Simulation summary

crystal	space group	case	functional	result
In$_{6}$Hg$_{2}$MgP$_{5}$S$_{4}$	I$\bar{4}$m2	-	r2SCAN+rVV10	D$_{calc}$ 5.04 g cm⁻³; decomposition energy (negative if stable) 112 meV per atom; cohesive energy of the solid 3.19 eV per atom; density of states at the Fermi level 0.16 per eV per atom
Zr$_{4}$C$_{2}$SF$_{2}$	R3m	-	r2SCAN	D$_{calc}$ 5.89 g cm⁻³; decomposition energy (negative if stable) 5 meV per atom; density of states at the Fermi level 0.21 per eV per atom
InAuSiTe$_{4}$	C2	-	r2SCAN	net spin moment 0.00 μB per atom
rock-salt CaO	Fm$\bar{3}$m	-	r2SCAN	Debye sound velocity 5.45 km s⁻¹; maximum sound velocity over all directions 8.29 km s⁻¹; minimum sound velocity over all directions 4.85 km s⁻¹; Z$_{ac}$ (polycrystalline) 27.7 MRayl; amorphous limit of the lattice thermal conductivity at 300 K from the Cahill model 1.33 W/(m·K)
PtCoSi	Pnma	-	r2SCAN	maximum atomic magnetic moment μ$_{max}$ 0.77 Bohr magnetons; J$_{s}$ 0.22 T; abs((N_↑ − N_↓)/(N_↑ + N_↓)) at E$_{F}$ 44 %; FM stabilisation energy against the most favourable competing order 9 meV per magnetic atom
ZnHgTe$_{2}$	I$\bar{4}$2d	temperature: 600, bands: hse06, carriers: holes, doping: 19	r2SCAN's bands fitted to HSE06's (with spin-orbit coupling)	band gap used in the calculation (HSE06 with spin-orbit coupling) 0.72 eV
AuBa$_{2}$As	R$\bar{3}$m	-	Boltzmann equation in r2SCAN+rVV10	fraction of the phonon thermal conductivity carried by interband tunneling at 300 K (r2SCAN BTE) 5.43 %; κ$_{ph}$ anisotropy ratio (max/min, 300 K, r2SCAN-BTE) 1.15; lowest principal lattice thermal conductivity at 300 K from the phonon Boltzmann equation with r2SCAN force constants 1.27 W/(m·K); mean relative phonon linewidth at 300 K (BTE, r2SCAN) 2.76 %; direction-averaged lattice thermal conductivity κ$_{L}$ at 300 K from dispersion-corrected r2SCAN 1.4 W/(m·K)
Ta$_{2}$Bi$_{4}$SrO$_{11}$Te	Pmc2$_{1}$	-	revTPSS	mean atomic volume 15.4 Å³ per atom